We ran PBEsol on ZrTi2VSi4 in Pmm2, #25 (under an applied pressure of 16 GPa) and found that its mean atomic volume is 13 Å^3/atom. We ran r²SCAN on Ga5AlP6 in Cm (+4.5% biaxial strain in the (001) plane) and found that its calculated energy band gap is 1.2 eV. We ran HSE06 on KGdIr2S6 in P4/mmm, #123 and found that its calculated energy band gap is 0.0 eV. When Pt2Fe3 in I4/mmm is calculated with PBE, the mean atomic volume is 13 Å^3/atom. We ran PBE on TaIr3O8 in Cmmm (-2.25% uniaxial strain along [001]) and found that its calculated energy band gap is 0.0 eV. When KRbInAgCl6 in F-43m, #216 is calculated with PET-OMat-S (machine-learned potential), the mean atomic volume is 29 Å^3/atom. When MnP-type CrP in Pnma, #62 (-4.5% (100) biaxial strain) is calculated with PBE, the maximum distance from Cr to its first-shell neighbors is 2.342 angstrom and the ε⊥ (normal to the (100) plane) is 3.733 %. When In2AlGaN4 in Cm, #8 (-1% (100) biaxial strain) is calculated with HSE06@PBE, the calculated Eg^dir is 1.974 eV. When VO in R-3m (-0.5% uniaxial strain along [0001]) is calculated with PBEsol+U, the total magnetic moment per atom is 0.0 Bohr magnetons per atom. We ran PBE+D3 on LiCaGaAs2 in P3m1, #156 (-1.2% (0001) biaxial strain) and found that its calculated energy band gap is 0.0 eV. When zinc-blende GaAs in F-43m is calculated with GW (G0W0@PBE), the calculated Eg^dir is 0.589 eV. As measured, it has a band gap of 1.4 eV (cubic, 298 K). We ran r²SCAN on ScGa2N3 in Imm2, #44 and found that its ε(0) is 11. We ran PBE+D3(BJ) on ordered Mo0.25W0.75S2 in R3m, #160 (-2.25% (0001) biaxial strain) and found that its ε(0) is 12. When Al5InSb6 in P31m, #157 is calculated with r²SCAN, the hole eff. mass (directional harmonic avg.) is 0.216 m_0. We ran MACE-MPA-0 (machine-learned potential) on Ni2AuAg in P2/m, #10 (remark: without LO-TO splitting) and found that its highest-frequency Γ mode without LO–TO splitting is 226 cm^-1. We ran PBE on Fe3RhN in Pm-3m, #221 (+1.6% biaxial strain in (111), no Poisson relaxation) (remark: doubtful) and found that its energy difference ΔE with respect to the unstrained lattice is 7.253 meV/atom and its ⟨σ∥⟩ (tension positive) is 6.277 GPa.